r²SCAN+U predicts that Mn₃O₂F₄ (#136) (absolute temperature 300 K) has a lattice thermal conductivity of 8.1 W m⁻¹ K⁻¹, a lattice thermal conductivity κ_pure of isotopically pure material of 8.1 W m⁻¹ K⁻¹, a κL at 100 nm grain size of 6.2 W m⁻¹ K⁻¹, a thermal diffusivity of the lattice of 2.8 mm²/s, an isochoric heat capacity per unit volume of 2.86 MJ/(m³ K) and a heat-capacity-weighted anharmonic phonon linewidth as a percentage of frequency of 1.9.
r²SCAN+rVV10 gives Al₂BiAs (#122) (absolute temperature 300 K) a lattice thermal conductivity of 19 W m⁻¹ K⁻¹, a lattice thermal conductivity κ_pure of isotopically pure material of 19 W m⁻¹ K⁻¹, a κL at 100 nm grain size of 6.0 W m⁻¹ K⁻¹, a thermal diffusivity of the lattice of 14 mm²/s, an isochoric heat capacity per unit volume of 1.40 MJ/(m³ K) and a heat-capacity-weighted anharmonic phonon linewidth as a percentage of frequency of 0.35.